## Hf$_{9}$Ni$_{11}$ in I4/m, at 2 GPa
r²SCAN results
density of states within about 0.4 eV of the Fermi energy: 0.606 states/eV per atom